crystal  space group  system  functional  average volume per atom [Å³ per atom]
monoclinic KNbOCl4  C2  -  r2SCAN+rVV10  24
rhombohedral AgCuIBr  R3m  -  r2SCAN+rVV10  26
Sr3CrO5  P63mc  -  r2SCAN+U  17
BaHg2As2  P-3m1  -  r2SCAN  28
tetragonal LiPt2Al4  P4/mmm  -  PBE  16
cubic ordered Na0.5Li0.5BaF3  Fm-3m  -  r2SCAN  14
Sr2CuPtO5  Cmmm  -  r2SCAN  13
rhombohedral LiCo2Sb3As3  R-3  -  PBE  19
monoclinic Sr2Ni5O12  C2/m  -  r2SCAN+rVV10  12
tetragonal Y2PtSn  I41md  treated as non-magnetic  r2SCAN  25
chalcopyrite MnGeAs2  -  -  r2SCAN  23
monoclinic VO2Br  Cm  -  r2SCAN+rVV10  18